Calculated properties

| Formula | Space group | System | Theory | Remark | Result |
|---|---|---|---|---|---|
| a-In2O3 | - | O atom (bonded to 3 In; 3.08 Å from the defect) (the higher in coupling of 2 such) at an O vacancy holding one H (charge -1; as H on metal; the missing O was bonded to 3 In; nearest metals In at 2.1 Å, In at 2.4 Å, In at 2.5 Å, In at 3.2 Å and In at 3.6 Å) | r2SCAN | such values missed their lab check; a learned potential made the glass; it may ionize in a larger cell; metals trap two of the electrons, and in HSE06 such forms are almost never as stable as charge +1; includes a lasting rearrangement of the glass | ¹⁷O QCC (C_Q) 3.91 MHz; asymmetry η_Q of the quadrupole coupling tensor 0.36 |
| Pca2₁ HfO2 with Sc on 12.5% and Nb on 12.5% of the cation sites | - | fully relaxed, single Hf24Sc4Nb4O64 SQS | r2SCAN | not checked against measurements | calculated E_g (counting any defect levels) 3.45 eV |
| α-cristobalite SiO2(101) with 4.9 single silanols per nm² | - | reaction O-AlMe2* + H2O + H2O → O-AlMe(OH)* + CH4 + H2O (co-reactant's ligand exchange; following O-H* + AlMe3 → O-AlMe2* + CH4; the grafted Al is bonded to one O and one OH of the surface), 1.63 nm² cell | ωB97M-V//r2SCAN+rVV10 with a CCSD(T) cluster correction | not checked against measurements; other bonds change too | coadsorption energy E_co-ads of both molecules before they react, negative if bound -1.29 eV |
| RP Sr4Ti3O10 | - | (001) film at +0.5% biaxial strain, space group Cmc21, the ideal Ruddlesden-Popper cell's axes a ≤ b | PBEsol | not checked against measurements; its symmetry isn't settled | lattice parameter a 3.906 Å; unit-cell edge length b 3.906 Å; c-axis lattice constant 27.921 Å; V_cell/Z 212.99 Å³; mean angle subtended at a shared anion by adjacent octahedral cations 176.6 degrees |
| isolated system of one neutral silver atom and one neutral indium atom | - | collision treated classically, repulsive wall only, lowest state found, as a function of relative translational energy | scalar-relativistic r2SCAN | not checked against measurements | momentum transfer cross-section σ_mt at a collision energy of 100 eV 5.38 Å²; momentum transfer cross-section σ_mt at a collision energy of 300 eV 3.48 Å²; momentum transfer cross-section σ_mt at a collision energy of 1000 eV 1.94 Å²; momentum transfer cross-section σ_mt at a collision energy of 3000 eV 1.06 Å² |
| the reaction SiH3I* → SiH2I* + H* on Si-terminated CoSi2(111) | - | - | harmonic transition-state theory on RPBE//rev-vdW-DF2 | the saddle is mainly another motion than the bond's breaking | base-10 logarithm of the per-site reverse rate constant in s⁻¹ at 300 °C and unit coverages 2.3; base-10 logarithm of the reactive sticking coefficient at 300 °C -7.9 |
| fcc Cu Σ7(321)[-111] symmetric tilt GB with C solute | - | 1.05 solute atoms/nm² | r2SCAN | this method missed its lab check | segregation energy at the most favorable segregation site, referenced to the lowest-energy bulk Cu site (negative means segregation is favorable) -0.70 eV |
| non-crystalline Ga-Zn oxide of metal composition Ga:Zn = 1:1 | - | Ga atom (bonded to 4 O; 3.26 Å from the defect) at interstitial H (charge -1; as a hydroxyl; nearest metals Ga at 2.4 Å, Zn at 2.4 Å, Ga at 2.7 Å, Ga at 2.8 Å and Ga at 2.8 Å) | r2SCAN | such values missed their lab check; a learned potential made the glass; metals trap two of the electrons, and in HSE06 such forms are almost never as stable as charge +1; includes a lasting rearrangement of the glass | ⁷¹Ga quadrupolar coupling constant C_Q 12.1 MHz; asymmetry η_Q of the quadrupole coupling tensor 0.13 |
| gaseous HNEt2 | - | name: diethylamine | r2SCAN-D4//ωB97X-D3(BJ) | - | ionization energy (adiabatic) 7.69 eV |
| W | Im-3m | Ag substituting for W at the unstable stacking fault for 1/2[1-11] slip on (110) | PBEsol on r2SCAN geometries | not checked against measurements; the reference site may not be converged | E_seg at the site nearest the fault plane, negative for binding -1.003 eV |
| NiAl | Pm-3m | fluorine trapped by the nickel vacancy, F coordinated by 2 Al | PBEsol on rescaled r2SCAN geometries | not checked against measurements | binding energy of interstitial fluorine to the vacancy excluding ZPE (positive for attraction) 2.11 eV; F–vacancy binding energy (relative to interstitial F, positive for attraction, with r2SCAN ZPE correction) 2.13 eV |
| surface reaction Al(CH2CHCH2)(C2H5)2_ads → Al(C2H5)2_ads + CH2CHCH2_ads at the Al/Rh-terminated (110) surface of RhAl | - | - | rev-vdW-DF2 | - | length of the breaking Al-C bond in the transition state 2.97 Å; abs(ν_imag) at the TS, rigid slab 96 cm⁻¹; Bader charge on the adsorbate in the transition state (net) 0.07 e; change in forward activation energy on including zero-point energy -0.04 eV |
| gas-phase reaction InH2(NH2) → InH(NH2) + H | - | - | ωB97M(2)//PBE0-D3(BJ) | not checked against measurements | BDE_298 303.7 kJ/mol |
| cleavage of one Cl atom from adsorbed SiHCl3 to form SiHCl2* and Cl* on the Sc/Si termination of ScSi(010) (axes chosen so that c < a < b) | - | - | r2SCAN+rVV10//rev-vdW-DF2 | the same calculation in rev-vdW-DF2 missed its lab check; it probably has a faster way to split; an earlier saddle may be higher; a reactant or product has no intact minimum | transition-state energy relative to the gas-phase reactant -3.14 eV |
| GaN in the flat-layer P6_3/mmc-type hexagonal structure (planarity imposed), 16.7% of cation sites occupied by B | - | lattice-matched in plane to wurtzite (0001), biaxially strained by -3%, one SQS supercell (Ga40B8N48) | LDA | the same calculation in HSE06 missed its lab check | calculated E_g (counting any defect levels) 2.06 eV |
| first intermediate in the aqueous cleavage of the Si-O bond of SiF3-OB(OH)2 (a cluster model of borosilicate glass) by water | - | 3 further explicit waters, in pure water, associative path; at this point: adduct | B3LYP-D4/C-PCM | - | Si-O bond distance (bond to the leaving group) 1.627 Å |
| gas-phase dissociative ionization e⁻ + Mo(CO)(CNMe) → Mo(CNMe)⁺ + CO + 2 e⁻ | - | CNMe: methyl isocyanide | PBE0-D3(BJ)//ωB97X-D3(BJ) | not checked against measurements; a ground state's spin is unsure | minimum energy thermochemically required for the reaction at 0 K 7.07 eV |
| amorphous In-Zn oxide (In:Zn = 1:3) | - | Zn atom (bonded to 4 O; 3.44 Å from the defect) at interstitial H (charge +1; as a hydroxyl; nearest metals Zn at 2.5 Å, Zn at 2.5 Å, Zn at 2.5 Å, Zn at 2.6 Å and Zn at 2.7 Å) | r2SCAN | such values missed their lab check; a learned potential made the glass | ⁶⁷Zn quadrupole coupling C_Q (eQV_zz/h) 24.0 MHz; asymmetry η_Q of the quadrupole coupling tensor 0.40 |
| Co | P63/mmc | (0001) cleavage through a layer of substitutional Ge on Co sites, Γ_Ge = 4.78 nm⁻² (1 per 4 primitive 2D cells), cell charge q = 0, cleaved between atomic planes spaced by 1.98 Å | r2SCAN+rVV10 on rescaled PBEsol geometries | not checked against measurements | relaxed W_sep (total for the two surfaces) 4.18 J/m² |
| isolated system of one neutral tin atom and one neutral tellurium atom | - | lowest electronic state found, interaction energy divided by the bare nuclear Coulomb repulsion | scalar-relativistic r2SCAN | not checked against measurements | V(r)/[Z₁Z₂e²/(4πε₀r)] at a separation of 2.4 Å -0.000252 |
| AgCdSb | F-43m | r2SCAN structure | PBEsol + Boltzmann transport with a constant relaxation time | the same calculation in r2SCAN missed its lab check on Hall coefficients for a constant mean free path; without dispersion, so weakly bound layers or chains may lie too far apart; the mean Hall coefficient's sign depends on the scattering that is assumed | 295 K ordinary Hall coeff. (low field, − for electrons, + for holes) -1.46 ×10⁻¹⁰ m³/C |
| t-phase ZrO2 (space group P42/nmc) with 6.25 cation% Si | - | coherent with the (001) plane of the polar phase at -2% biaxial strain, in its own most stable orientation, one SQS supercell (Zr30Si2O64) | r2SCAN+rVV10 | not checked against measurements | shortest edge length of the pseudo-cubic unit cell 4.948 Å; length of the middle pseudocubic axis 5.107 Å; maximum pseudocubic lattice parameter 5.200 Å |
| atomic H coadsorbed with 5.0 preadsorbed O atoms per nm² on Ir(111) | - | supercell area of 1.61 nm² | rev-vdW-DF2 | - | net adsorbate charge (Bader partitioning of the electron density) -0.05 e; work function change upon adsorption, ΔΦ 0.01 eV; harmonic ν_max of the adsorbate 2123 cm⁻¹ |
| amorphous Al2O3 with 7.2 OH per nm² | - | reaction InMe3 → InC2H6* + CH3* (InMe3 = trimethylindium), 1.11 nm² cell | r2SCAN+rVV10 | this method missed its lab check on barriers; one patch of a glass that a learned potential made; the slab has a lower form | ΔE‡ relative to the separated reactants -0.96 eV |